{"formula": "Al2AsSb", "sg": "P-4m2", "xc": "DFT (LDA)", "arithmetic mean of the Voigt and Reuss shear moduli [GPa]": 36.80, "polycrystalline Young's modulus (Hill) [GPa]": 92.67, "elastic stiffness constant C11 [GPa]": 120.3, "elastic stiffness constant C12 [GPa]": 25.19, "elastic stiffness constant C13 [GPa]": 46.98}